Calculated properties

DFT-r2SCAN gives the B2 C2 W3(10-12) surface (P6_3/mmc) a work function of 4.58 eV. r2SCAN+rVV10 gives the Ba1 Cu2 K1 Sb2(11-24) surface (P-3m1) a work function of 3.78 eV. DFT-r2SCAN predicts that the Al9 Ti1(041) surface (Cmmm) has a work function of 4.14 eV. DFT-r2SCAN gives the B1 Hf1(001) surface (I4_1/amd) a work function of 3.45 eV. DFT-r2SCAN gives the Ge1 Mg1 N4 Ti4(10-16) surface (P6_3/mmc) a work function of 4.14 eV. r2SCAN+rVV10 gives the Pa2 Te3 Th1(010) surface (Cmcm) a work function of 3.20 eV. DFT-r2SCAN predicts that the Li8 Sb1(11-20) surface (P-3m1) has a work function of 3.24 eV. DFT-PBEsol gives the C3 Sn1 Ti4(10-10) surface (P6_3/mmc) a work function of 3.98 eV.